When Rh on Al's site in Ga7AlAs8 (F-43m) (an ordered alloy) is calculated with G₀W₀@r2SCAN + r2SCAN relaxation energies (remark: spin-orbit coupling matters here, and is left out; less sure for a partly filled d or f shell; a charge may not be stable; a lower state may be missing; not converged with the cell's size; not checked against measurements), the (2+/1+) charge transition level above the VBM is 0.09 eV. We ran HISS on N on As's site next to interstitial H in zinc-blende GaAs (F-43m) (net spin 1 μB at charge 0 and 0 μB at charge -1, in a metastable form at charge -1) (remark: this method missed its lab check) and found that its (0/1-) charge transition level above the VBM is 1.60 eV and its (0/1-) charge transition level below the CBM is 0.12 eV. When Zn on Nb's site in B-Nb2O5 (C2/c) is calculated with r2SCAN with HSE06 band edges (remark: the host's gap is unsure; the carriers probably lie mostly on the host's atoms), the (3+/2+) charge transition level above the VBM is 0.70 eV, the (3+/2+) charge transition level below the CBM is 3.36 eV, the (2+/1+) charge transition level above the VBM is 0.97 eV, the (2+/1+) charge transition level below the CBM is 3.09 eV, the (1+/3-) charge transition level above the VBM is 1.54 eV and the (1+/3-) charge transition level below the CBM is 2.52 eV. We ran G₀W₀@r2SCAN + r2SCAN relaxation energies on silver in an interstitial position ($\mathrm{Ag_{i}}$) in monoclinic tetraboron carbide (B$_{4}$C) (#8) (remark: a lower state may be missing; less sure for a partly filled d or f shell; the host's gap may be too narrow; not converged with the cell's size; not checked against measurements) and found that its (1+/1-) charge transition level above the VBM is 2.74 eV. When a gadolinium dopant on a molybdenum site ($\mathrm{Gd_{Mo}}$) in 2H-molybdenum(IV) selenide (#194) is calculated with DD-RSH-CAM (remark: a charge may not be stable; this method missed its lab check; 4f levels left out), the (2-/3-) charge transition level above the VBM is 1.30 eV and the (2-/3-) charge transition level below the CBM is 0.09 eV. We ran HSE06 on the vacancy–silver complex ($\mathrm{V_{Zn}}$–$\mathrm{Ag_{Zn}}$) in wurtzite zinc monoxide (#186) (total spin moment of 1 μB in the -2 charge state and 0 μB in the -3 charge state) (remark: the pair isn't bound at some charges) and found that its (2-/3-) charge transition level above the VBM is 2.36 eV and its (2-/3-) charge transition level below the CBM is 0.18 eV. When a single interstitial Ni atom in a-MgAl$_{2}$O$_{4}$ (averaged over the lowest-energy site in each cell) is calculated with DD-PBE0 on r2SCAN geometries (remark: not checked against measurements; a learned potential made the glass; an electronic state is unsure), the (1+/0) charge transition level above the VBM is 5.62 eV and the (0/1-) charge transition level above the VBM is 5.67 eV. When an iridium dopant on a titanium site ($\mathrm{Ir_{Ti}}$) in tetragonal strontium titanium oxide (#140) (total spin moment of 2 μB in the +1 charge state and 1 μB in the 0 charge state) is calculated with DD-r2SCAN (remark: depends on the cell's size; may include a distortion of the host itself), the (1+/0) charge transition level above the VBM is 1.85 eV and the (1+/0) charge transition level below the CBM is 1.90 eV. We ran HSE06 on Ca on Ga's site next to Fe on Ga's site in wurtzite GaN (P63mc) (in its lowest form at each charge) (remark: not checked against measurements) and found that its (0/1-) charge transition level above the VBM is 0.78 eV, its dε(0/-1)/dP, referenced to the VBM is 9 meV/GPa and its shift per unit pressure of the (0/-1) trap depth measured from the conduction band edge, E$_{C}$ − E$_{T}$ is 29 meV/GPa. When the vacancy–carbon complex ($\mathrm{V_{O}}$–$\mathrm{C_{Si}}$) in low quartz (silicon(IV) oxide) (spin state with total moment 0 μB for defect charge 0 and 1 μB for defect charge -1, metastable form of the defect at charge -1) is calculated with HSE06, the (0/1-) charge transition level above the VBM is 7.32 eV and the (0/1-) charge transition level below the CBM is 0.50 eV. When Gd on Cd's site in wurtzite CdS (P63mc) is calculated with DD-RSH-CAM + a hydrogenic model with r2SCAN's band mass (remark: this method missed its lab check; 4f levels left out), the (1+/0) charge transition level above the VBM is 2.78 eV and the (1+/0) charge transition level below the CBM is 0.03 eV. When a niobium dopant on a carbon site ($\mathrm{Nb_{C}}$) in orthorhombic silicon carbodiimide nitride (Si$_{2}$CN$_{4}$) (#41) is calculated with G₀W₀@r2SCAN + r2SCAN relaxation energies (remark: less sure for a partly filled d or f shell; the host's gap may be too narrow; not converged with the cell's size; not checked against measurements), the (2+/1+) charge transition level above the VBM is 0.74 eV. We ran DD-RSH-CAM + a hydrogenic model with r2SCAN's band mass on magnesium in an interstitial position ($\mathrm{Mg_{i}}$) in γ-indium(II) selenide (#160) (remark: a lower state may be missing; this method missed its lab check) and found that its (2+/1+) charge transition level above the VBM is 1.37 eV and its (2+/1+) charge transition level below the CBM is 0.08 eV. When a single interstitial Ni atom in a-SiBCN:H with 8% H (averaged over the lowest-energy site in each cell) is calculated with r²SCAN (remark: not checked against measurements; the glass is a bond-switching model; the guest binds to a flaw of the glass in some cells; charge or spin leaves the guest in some cells), the (1+/0) charge transition level above the VBM is 0.91 eV. We ran HSE06 on La on Hf's site next to W on Hf's site in HfZrO4 (Pc) (an ordered alloy, in its lowest form at each charge) (remark: not checked against measurements) and found that its (1+/0) charge transition level above the VBM is 3.25 eV, its dε(+1/0)/dP, referenced to the VBM is 0 meV/GPa and its shift per unit pressure of the (+1/0) trap depth measured from the conduction band edge, E$_{C}$ − E$_{T}$ is 11 meV/GPa. When a vacancy of N next to interstitial H in beta-Si3N4 (P63/m) (on the N site with 3 Si neighbours at a mean 1.74 Å, net spin 1 μB at charge -1 and 0 μB at charge -2, in a metastable form at charge -1) is calculated with r²SCAN (remark: one charge is never the lowest (negative U); this method missed its lab check), the (1-/2-) charge transition level above the VBM is 2.77 eV and the (1-/2-) charge transition level below the CBM is 2.22 eV.